Simulation summary

CuRh3Ti2 (10-10) (space group P-3m1), 11.1 Å thick layer by r2SCAN => density of states within about 0.2 eV of the Fermi level 0.590 states/eV per atom
MoSe2Te4W2 (space group P-6m2), Fe_Mo, site fraction 1/4 by HSE06 => net spin moment of the cell 2 μB, largest spin moment on one atom 3.342 μB
vacancy-ordered double perovskite rubidium chloroplatinate, Cs_Rb, site fraction 1/8 by PBEsol => substitution energy -0.1 eV
rock salt lead polonide (001), 13.1 Å thick layer by HSE12s => calculated band gap 1.1 eV
Al6PAs5 (space group C2), (100) surface, 6.0 Å film by HSE06 => surface energy 0.9 J/m2
Au3CaZn3 (11-20) (space group P6_3/m), 8.3 Å thick layer by LDA (remark: doubtful) => density of states within about 0.2 eV of the Fermi level 0.321 states/eV per atom
B2CS (110) (space group I-42d), 8.8 Å thick layer by r2SCAN => ionization energy 5.2 eV
Mg2S5Se3Zn6 (space group P3m1), Hg_Zn (site 3 of 6), site fraction 1/18 by HSE06 (remark: doubtful: it includes the strain energy of another functional's geometry) => substitution energy 1.3 eV
Mo2Ta5W5 (space group C2/m), neutral V_Ta (next to 2 Mo, 6 Ta and 6 W), pure-element reservoirs, 36-atom supercell by HSE06 (remark: doubtful: it includes the strain energy of another functional's geometry) => defect formation energy 4.9 eV
Mg2NaP2Rb (space group P4mm), neutral V_Na, 24 atoms/cell by AM05 (remark: doubtful: the moment doesn't fit the electron count, so bands are partly filled on this k-mesh) => net spin moment of the cell 0.616 μB, largest spin moment on one atom 0.040 μB
Cd4HgS2Se3 (space group P1) by HSE06 => calculated widest gap near the Fermi level 1.315 eV, calculated gap between filled and empty levels 1.315 eV
CaO2 (space group Pna21), (010) surface, 7.2 Å film by PBEsol => electron affinity 1.5 eV
Pt3Cu7 (space group C2/m) by r2SCAN => shortest distance between two atoms 2.553 Å
AgCu2In8Ni (space group C222) by HISS => density of states within about 0.4 eV of the Fermi level 0.309 states/eV per atom
Cu3InO2 (110) (space group Cmce), 4.6 Å thick layer by SevenNet-l3i5 (machine-learned potential) => surface energy 0.4 J/m2
AsBrCd3Cl2 (space group Pm), neutral V_Cl (2-fold site), pure-element reservoirs, 28-atom supercell by PBEsol => defect formation energy 2.8 eV
Mo3WSe4S4 (space group Cm) by r2SCAN+D3(BJ) => energy of mixing from Mo3WS8 and Mo3WSe8 in the Imm2 structure 0.212 meV/atom
Ti2C, (100) film, about 10 Å thick, with Cr for the outermost Ti by HSE06 => density of states within about 0.2 eV of the Fermi level 0.296 states/eV per atom, spin polarisation near the Fermi level 20.16 %, largest spin moment on one atom 2.821 μB
Rb4SSe (space group P4/mmm), (101) surface, 18.0 Å film by PBEsol => ionization energy 3.0 eV
SrCuMnSe3 (space group P21/m), neutral Mn-on-Cu antisite, 24-atom cell by r2SCAN => mean outward shift of the defect site's first shell of neighbours 0.035 Å, largest shift of a host atom 0.099 Å
rock salt stannous telluride, Zr_Sn, site fraction 1/16 by TM (remark: doubtful: the moment doesn't fit the electron count, so bands are partly filled on this k-mesh) => net spin moment of the cell 0.942 μB, largest spin moment on one atom 0.466 μB
CoRuScZr (space group P4mm), La_Sc, site fraction 1/8 by r2SCAN => lattice constant a 3.227 Å, lattice constant c 6.483 Å, mean distance from the doped site to its 14 nearest neighbours 3.067 Å, change in volume per atom 2.303 %
Al6Rh5Ru (001) (space group Immm), 18.9 Å thick layer by r2SCAN+D3(BJ)-ATM => work function 4.8 eV
TiAg2 (space group P6/mmm), (10-11) surface, 11.1 Å film by r2SCAN => work function 4.3 eV